{"compound": "gas-phase dissociative ionization e⁻ + MoCpMe2 → MoCpMe⁺ + CH3 + 2 e⁻", "method": "r2SCAN-D4//ωB97X-D3(BJ)", "remark": "not checked against measurements; a ground state's spin is unsure", "thermochemical threshold energy at 0 K [eV]": 8.30}
{"compound": "fluorinated rutile-phase TiO2(110) in a rearranged configuration with bridging and terminal fluorine, at an adsorbed HF loading of 1.7/nm²", "system": "reaction HF(g) → HF(surface, split or whole), 1.15 nm² supercell", "method": "r2SCAN+rVV10", "remark": "not checked against measurements; a rebuilt layer, which a real surface needn't reach; sensitive to the slab's thickness", "mean reaction energy (from zero up to this coverage) [eV]": -0.96, "mean reaction energy (from 0.9 per nm² up to this coverage) [eV]": -0.85}
{"compound": "silanol-terminated SiO2 (α-cristobalite, (101) face) with 4.9 single ≡Si–OH sites per nm²", "system": "Cl atom (in Cl4W; bonded to W; Cl-W 2.25 Å; one of 2 alike) of the adsorbed product of the step O-H* + WCl5 → O-WCl4* + HCl, 0.61 nm⁻² coverage", "method": "r2SCAN ΔSCF on r2SCAN+rVV10 geometries", "remark": "not checked against measurements; the product may have lower forms; less sure, as electrons probably drifted into a level that the hole pulls down", "core-level Cl 2p3/2 binding-energy shift (relative to Cl bonded to H in gaseous HCl) [eV]": -1.76, "final-state (screening) part of the Cl 2p3/2 shift (relative to Cl bonded to H in gaseous HCl) [eV]": -2.43}
{"compound": "otherwise H-covered Si(110)", "system": "reaction I* + H* → HI(g) (recombinative desorption) at two bonded surface atoms (Ge-I and Ge-H), 1.25 nm² cell", "method": "transition-state theory on HSE06-D3(BJ)//r2SCAN+rVV10 with a CCSD(T) cluster correction", "remark": "r2SCAN+rVV10 missed its lab check on barriers; the products lie above the transition state", "log10 of the rate constant of crossing the barrier in s⁻¹ (400 °C)": -2.3, "log10 of the rate constant of crossing the barrier in s⁻¹ (600 °C)": 1.3, "log10 of the rate constant of crossing the barrier in s⁻¹ (800 °C)": 3.6, "log10 of the rate constant of crossing the barrier in s⁻¹ (1000 °C)": 5.2}
{"compound": "dissociation of aqueous [Ta(C2H3O2)(OH)4(H2O)] into H⁺ and [Ta(C2H3O2)(OH)5]⁻", "system": "ligand, in any protonation state: acetate", "method": "r2SCAN-D4/SMD//B3LYP-D4 with 12 explicit outer waters", "remark": "the same calculation in ωB97M-V/SMD missed its lab check; the method's mean absolute error on like measurements is 2.6 log units", "pKa at 25 °C": 3.3}
{"compound": "CsCl-type LaZn", "space_group": "Pm-3m", "system": "r2SCAN structure", "method": "r2SCAN", "remark": "the lattice has imaginary phonons at 295 K in one or more functionals", "mean Fermi velocity [×10⁵ m/s]": 5.57}
{"compound": "low-density amorphous InGaZnO4 (5.24 g/cm³)", "system": "Zn atom (bonded to 4 O; 2.44 Å from the defect) at an O vacancy (charge +2; the missing O was bonded to 1 In, 1 Ga and 1 Zn; nearest metals Ga at 2.1 Å, In at 2.4 Å, Zn at 2.4 Å, Zn at 2.8 Å and In at 3.2 Å)", "method": "LAK on r2SCAN geometries", "remark": "such values missed their lab check; a learned potential made the glass", "quadrupole coupling C_Q of ⁶⁷Zn [MHz]": 38.1}
{"compound": "N on O's site in amorphous In-Ga-Zn oxide (In:Ga:Zn = 10:1:1)", "system": "charge 0, with N bonded to In at 2.12 Å, In at 2.18 Å, In at 2.22 Å", "method": "r2SCAN", "remark": "a learned potential made the glass", "Bader charge of that N [e]": -1.10}
{"compound": "adsorbed CH2C(C)CH on Ru(10-15)", "method": "rev-vdW-DF2", "remark": "this method missed its lab check", "formation energy (against CH4(g) and H2(g)) [eV]": 3.32}
{"compound": "hydroxylated m-ZrO2(-111) with 4.5 bridging OH/nm²", "system": "reaction C4H9S* + H* → BuSH at a full inhibitor layer of butanethiol (bound by BuSH + OH* → C4H9S* + H2O; 3.0 per nm²), surface cell area 1.33 nm²", "method": "transition-state theory on rev-vdW-DF2//r2SCAN+rVV10", "remark": "r2SCAN+rVV10 missed its lab check on layers' densities and losses", "Arrhenius activation energy of the forward reaction (250 °C) [eV]": 0.74, "log10 of the rate constant of the forward reaction in s⁻¹ (250 °C)": 6.0, "log10 of the reverse rate constant in s⁻¹ (250 °C)": 12.6, "Arrhenius activation energy of desorption of the gaseous product (250 °C) [eV]": 0.84, "log10 of the rate constant of desorption of the gaseous product in s⁻¹ (250 °C)": 9.7}
{"compound": "β-Ga2O3", "space_group": "C2/m, monoclinic", "system": "oxygen-site selenium (SeO), 1×10²⁰ cm⁻³ neutral defects on three-coordinate oxygen sites bonded to two octahedral gallium atoms", "method": "HSE06 (partly with r2SCAN force constants) + T-matrix and Boltzmann transport", "remark": "the same calculation in r2SCAN missed its lab check; the longest shear waves are probably too slow", "mean phonon-defect scattering rate (1 THz) [ns⁻¹]": 0.26}
{"compound": "the gas-phase dissociative ionization e⁻ + nPrOH → CH3CH2CHOH⁺ + H + 2 e⁻", "system": "parent molecule: 1-propanol", "method": "r2SCAN-D4//ωB97X-D3(BJ)", "thermochemical threshold energy at 0 K [eV]": 10.37}
{"compound": "gaseous SnCl(OH)⁻", "system": "doublet, anion of: chloro(hydroxo)tin", "method": "ωB97X-D3(BJ)", "zero-point energy [eV]": 0.357}
{"compound": "gaseous ZnMe(NC4H8)", "system": "name: methyl(pyrrolidino)zinc", "method": "ωB97M-V//ωB97X-D3(BJ)", "N 2p share of the orbital emptied by vertical ionization [%]": 76, "H 1s share of the orbital emptied by vertical ionization [%]": 13, "C 2p share of the orbital emptied by vertical ionization [%]": 5, "root-mean-square radius of the orbital emptied by vertical ionization [Å]": 1.5}
{"compound": "InP", "system": "phosphorus-on-indium antisite defect (PIn), q = 0", "method": "r2SCAN", "Bader charge of In (mean over 3 atoms 4.7 Å from the defect's centre) [e]": 0.80}
{"compound": "gaseous Ir(C5Me5)(cod)", "system": "cod: 1,5-cyclooctadiene", "method": "PBE0-D3(BJ)", "dipole moment [D]": 2.15, "HOMO energy [eV]": -5.20, "calculated HOMO-LUMO gap [eV]": 4.89, "zero-point energy [kJ/mol]": 1065.6, "standard entropy at 298 K [J/(mol K)]": 607, "harmonic wavenumber of the strongest infrared band [cm-1]": 3004}
{"compound": "gaseous MoMeCl5", "method": "PBE0-D3(BJ)", "dipole moment [D]": 1.97, "HOMO energy [eV]": -8.02, "calculated HOMO-LUMO gap [eV]": 2.84, "zero-point energy [kJ/mol]": 114.7, "standard entropy at 298 K [J/(mol K)]": 436, "harmonic wavenumber of the strongest infrared band [cm-1]": 408}
{"compound": "a-SiO2 (1 OH per 6 Si, Si36O75H6 supercell)", "system": "reaction Si-OH + H2O → Si-OH + H2O of one molecule with one Si-OH bond, at one 1.61 Å bond selected for a low transition-state energy, attacked Si coordinated by 4 O, leaving O by 1 H and 1 Si, Si–O–H angle 120°", "method": "r2SCAN+rVV10", "remark": "the glass is a bond-switching model; an exchange, so it measures only a rearrangement of the glass", "zero-point correction to the reaction energy (from the free gas and the empty glass, with the by-product removed to the gas) [eV]": 0.00}
{"compound": "HfHNCl* → HfHN* + Cl* on Hf/N-terminated HfN(100)", "method": "rev-vdW-DF2", "remark": "this method puts whole depositions too far uphill; the program warned about an electronic state", "reaction energy (each species adsorbed separately) [eV]": 0.64}
{"compound": "InP:Ge (F-43m, N_Ge = 3.1×10²⁰ cm⁻³, 1.56% of P sites)", "system": "ordered doping with neutral centers, lattice parameters constrained to undoped r2SCAN+rVV10 values, excluding spin-orbit coupling", "method": "LAK on r2SCAN geometries", "remark": "not checked against measurements; its carriers are neither clearly free nor bound", "shift of the conduction band edge on doping (aligned at the host's cores) [eV]": 0.031, "spectral weight kept by the conduction band edge [%]": 99, "share of the conduction band edge on Ge [%]": 0.5, "spin splitting of the conduction band edge (minority minus majority) [eV]": 0.001}
{"compound": "[VO2(C3H2O4)(H2O)]- (solvent: water)", "system": "distorted trigonal bipyramidal, singlet, ligand bound by 2 carboxyl O; ligand, in any protonation state: malonate", "method": "ωB97M-V/SMD//B3LYP-D4 with no outer waters", "intrinsic atomic orbital charge on V [e]": 1.42, "intrinsic atomic orbital charge on the malonate ligand [e]": -1.32, "intrinsic atomic orbital charge on the water ligand [e]": 0.18, "mean intrinsic atomic orbital charge per oxo ligand [e]": -0.64, "intrinsic atomic orbital charge on the most positive H [e]": 0.442}
{"compound": "initially bare Si(100), with buckled dimers (p(2×2)), after adsorbing 3.4 HCl per nm²", "system": "removal of one surface atom as SiCl2(g), 1.18 nm² cell", "method": "HSE06//r2SCAN+rVV10", "remark": "not checked against measurements; an upper bound", "removal energy (at the easiest site found, with any ligands taken from the surface) [eV]": 5.36}
{"compound": "AlN(10-10), with one NH2 on each top Al and one H on each top N", "system": "reaction N-AlMe(OiPr)* + NH3 → N-Al(NH2)(OiPr)* + CH4 (co-reactant's ligand exchange; following N-H* + AlMe2(OiPr) → N-AlMe(OiPr)* + CH4; the grafted Al is bonded to one N and one NH2 of the surface), 0.93 nm² cell", "method": "ωB97M-V//r2SCAN+rVV10", "remark": "not checked against measurements", "adsorption energy before reaction (negative if bound) [eV]": -0.40, "reaction energy (from the separated reactants to the separated products) [eV]": -0.25, "reaction energy (from the separated reactants to the separated products, at the best site found) [eV]": -1.06, "reaction energy (from the separated reactants to the adsorbed products, before desorption) [eV]": -0.51, "desorption energy of the gaseous product [eV]": 0.26}
{"compound": "amorphous Al2O3 with 7.2 OH per nm²", "system": "reaction O-H* + Mo(NtBu)2(NMe2)2 → O-Mo(NtBu)2(NMe2)* + HNMe2 (Mo(NtBu)2(NMe2)2 = bis(tert-butylimido)bis(dimethylamido)molybdenum) at a full inhibitor layer of butylphosphonic acid (bound by BuPO3H2 + OH* → PC4H10O3* + H2O; 5.4 per nm²), less one molecule per cell,, 1.11 nm² cell, gas at 10 Pa", "method": "transition-state theory on optB88-vdW//r2SCAN+rVV10", "remark": "not checked against measurements; crowded by its periodic images; from a constrained structure, not a true saddle; one patch of a glass that a learned potential made; the reference layer relaxed to a lower form; the slab has a lower form; with estimated vibrations", "log10 of the rate constant of the reaction from the adsorbed state in s⁻¹ (250 °C)": -76.3}
{"compound": "P-doped amorphous SiO2 (PSG) with eight Si atoms for every P atom (simulation cell Si32P4O74)", "system": "reaction P=O + HF → P(F)-OH of one molecule with one P=O bond, for one 1.46 Å P=O bond chosen for a low-energy transition state, attacked P bonded to 4 O, double-bonded O to 1 P", "method": "r2SCAN on r2SCAN+rVV10 geometries", "remark": "barely checked against measurements; the glass is a bond-switching model; other bonds change too; probably about 0.2 eV too low, to judge by coupled cluster on molecules; the highest of 2 saddles", "transition-state energy (relative to the free gas and the empty glass) [eV]": 0.16, "activation barrier (from the molecule's lowest state beside the bond) [eV]": 0.65}
{"compound": "O-site N dopant in amorphous InGaZnO (In/Ga/Zn = 1/2/1)", "system": "O site originally coordinated by three Zn (1.93, 1.94, 2.01 Å) and one Ga (2.02 Å), EF at the CBM, referenced to ½N2 and ½O2", "method": "r2SCAN", "remark": "a learned potential made the glass; not checked against measurements, and a related check on crystals missed; a single hole may be bound too weakly; one site in one model", "formation energy (charge 0) [eV]": 4.82}
{"compound": "gas-phase ion-pair formation e⁻ + ZnCl2(thf) → ZnCl2⁻ + THF⁺ + e⁻", "system": "thf: tetrahydrofuran", "method": "B2GP-PLYP-D3(BJ)//ωB97X-D3(BJ)", "remark": "not checked against measurements", "thermochemical threshold energy at 0 K [eV]": 9.08}
{"compound": "asymmetric 48.6° grain boundary (2 -5 0)/(-14 -1 8) (Σ87) in fcc Ir", "method": "PBEsol", "remark": "not checked against measurements", "grain boundary energy [J/m²]": 2.18}
{"compound": "short-circuited metal-ferroelectric-metal capacitor of P4mm PbTiO3(001) with RuO2-terminated SrRuO3(001) as the metal", "system": "17 cation planes thick, ending in PbO, cubic perovskite SrRuO3 strained to fit the film, abrupt single-domain model, with Ba in place of all the outermost cations at its top interface, polarized away from the top interface, planes counted from the interface that the polarization points away from", "method": "r2SCAN+rVV10", "remark": "not checked against measurements", "mean cation Bader charge in cation plane 13 [e]": 1.44, "mean cation Bader charge in cation plane 14 [e]": 2.31, "mean cation Bader charge in cation plane 15 [e]": 1.43, "mean cation Bader charge in cation plane 16 [e]": 2.30, "mean cation Bader charge in cation plane 17 [e]": 1.44}
{"compound": "p-OSG (SiCOH) with 2 CH3 per 3 Si (cell composition Si27C18O45H54)", "system": "one CO2 molecule, deepest energy well in a single cell, centered 2.99 Å from the closest atom of the undisturbed matrix, with a closest contact of 2.53 Å between O and H", "method": "rev-vdW-DF2 on r2SCAN+rVV10 geometries", "remark": "not checked against measurements; the glass is a bond-switching model", "solution energy (from the free gas, negative if bound) [eV]": -0.41}
{"compound": "near-interface Ga dangling bond with three N back-bonds at Si3N4 on both polar faces of GaN", "system": "depth 0.6 Å in the GaN, Ga-polar (0001) face against Si3N4, interface 1", "method": "HSE06", "remark": "one site in one model", "net spin moment (charge state +1) [μB]": 0.00, "length of the Ga atom's shortest bond, to N (charge state +1) [Å]": 1.865, "intrinsic atomic orbital (IAO) charge of the Ga atom (charge state +1) [e]": 0.93}
{"compound": "bare buckled-dimer Si(100)-p(2×2) vs a-SiO2 (4.1 OH/nm²)", "system": "initial uptake of BCl3 with no inhibitor, precursor partial pressure 10 Pa", "method": "transition-state theory on rev-vdW-DF2//r2SCAN+rVV10 (no better than guessing on published processes)", "remark": "this method missed its lab check on sticking probabilities; first steps on ideal surfaces, not a film's selectivity; one patch of a glass that a learned potential made; the limits are for a further step that takes 1 s or no time; the slab has a lower form; this approach missed its lab check on selectivity; uptake on bare Si may be too high", "lower limit of log10 of the uptake rate on bare Si over that on SiO2 (500 °C)": -1.0, "lower limit of log10 of the uptake rate on bare Si over that on SiO2 (600 °C)": -2.3, "upper limit of log10 of the uptake rate on bare Si over that on SiO2 (500 °C)": 1.7, "upper limit of log10 of the uptake rate on bare Si over that on SiO2 (600 °C)": 1.9}